Computed values

Within DFT (r2SCAN), NiAs-type BaO (using the RaO cell parameters) is found to have a strong-absorption edge at α = 10 × 10⁴ cm⁻¹ of 4.026 eV, a power reflection coefficient at 589 nm of 13.01 %, a RI at 589 nm of 2.129, an extinction coefficient at 589 nm of 0.000, a RI at 193 nm of 2.117 and an extinction coefficient at 193 nm of 1.392. As measured, unstrained BaO (rock-salt, Fm-3m) has a refractive index of 1.98 (at 589 nm).
Within DFT (r2SCAN), CsICl6 (R-3, no. 148) (-1.5% (0001) biaxial strain) is found to have a strong-absorption edge at α = 10 × 10⁴ cm⁻¹ of 2.712 eV, a power reflection coefficient at 589 nm of 19.54 %, a RI at 589 nm of 2.585, an extinction coefficient at 589 nm of 0.000, a RI at 193 nm of 0.916 and an extinction coefficient at 193 nm of 0.000.
HfZrSe6 (Pm) was studied in r2SCAN+D3(BJ), where its strong-absorption edge at α = 10 × 10⁴ cm⁻¹ equals 1.736 eV, its power reflection coefficient at 589 nm equals 32.47 %, its RI at 589 nm equals 3.513, its extinction coefficient at 589 nm equals 0.664, its RI at 193 nm equals 1.848 and its extinction coefficient at 193 nm equals 2.082.
Within hybrid DFT (HSE06), MgHgGe2P4 (I-4, no. 82) is found to have a strong-absorption edge at α = 10 × 10⁴ cm⁻¹ of 2.683 eV, a power reflection coefficient at 589 nm of 31.51 %, a RI at 589 nm of 3.555, an extinction coefficient at 589 nm of 0.120, a RI at 193 nm of 2.009 and an extinction coefficient at 193 nm of 2.554.
Within AK13, MnGaNO (Pca21, no. 29) (using the ZnGaNO cell parameters) is found to have a strong-absorption edge at α = 10 × 10⁴ cm⁻¹ of 4.736 eV, a RI at 589 nm of 2.131, a RI at 193 nm of 2.386 and an extinction coefficient at 193 nm of 0.887.
CO2 (R-3m) (at 1.5 GPa) was studied in rVV10, where its strong-absorption edge at α = 10 × 10⁴ cm⁻¹ equals 7.462 eV, its power reflection coefficient at 589 nm equals 6.357 %, its RI at 589 nm equals 1.674, its extinction coefficient at 589 nm equals 0.000, its RI at 193 nm equals 2.097 and its extinction coefficient at 193 nm equals 0.000. When CO2 (cubic) at ambient pressure is measured, the refractive index is 1.4 (at 589 nm, solid CO2).
Within hybrid DFT (HSE06), the lutetium sulfide Lu2S3 (Fddd, no. 70) is found to have a strong-absorption edge at α = 10 × 10⁴ cm⁻¹ of 3.608 eV, a power reflection coefficient at 589 nm of 18.68 %, a RI at 589 nm of 2.523, an extinction coefficient at 589 nm of 0.000 and a RI at 193 nm of 2.560.
LaSn2TaO6 (Fm-3m) was studied in DFT (r2SCAN), where its strong-absorption edge at α = 10 × 10⁴ cm⁻¹ equals 2.855 eV, its power reflection coefficient at 589 nm equals 25.07 %, its RI at 589 nm equals 2.991, its RI at 193 nm equals 1.450 and its extinction coefficient at 193 nm equals 1.664.
Within DFT (r2SCAN), M'-LuTaO4 (under biaxial strain of +1.5% in the (010) plane, other dimensions fixed) is found to have a strong-absorption edge at α = 10 × 10⁴ cm⁻¹ of 5.019 eV, a power reflection coefficient at 589 nm of 13.99 %, a RI at 589 nm of 2.195, an extinction coefficient at 589 nm of 0.000, a RI at 193 nm of 2.425 and an extinction coefficient at 193 nm of 1.040.
Within hybrid DFT (HSE06), Mg4SnSiO8 (P3m1, no. 156) is found to have a strong-absorption edge at α = 10 × 10⁴ cm⁻¹ of 5.602 eV, a power reflection coefficient at 589 nm of 6.452 %, a RI at 589 nm of 1.681, an extinction coefficient at 589 nm of 0.000, a RI at 193 nm of 1.937 and an extinction coefficient at 193 nm of 0.342.
Within rMS-RPBEl, As2SSe2 (C2/m, no. 12) (pressurized to 2 GPa) (remark: doubtful) is found to have a strong-absorption edge at α = 10 × 10⁴ cm⁻¹ of 1.167 eV and an extinction coefficient at 589 nm of 2.236.
Within hybrid DFT (HSE06), the strontium tin lead oxide Sr8SnPbO12 (R-3, no. 148) (under uniaxial strain of -2% in the [11-20] direction) is found to have a strong-absorption edge at α = 10 × 10⁴ cm⁻¹ of 4.508 eV, a power reflection coefficient at 589 nm of 10.09 %, a RI at 589 nm of 1.931, an extinction coefficient at 589 nm of 0.000, a RI at 193 nm of 2.371 and an extinction coefficient at 193 nm of 0.443.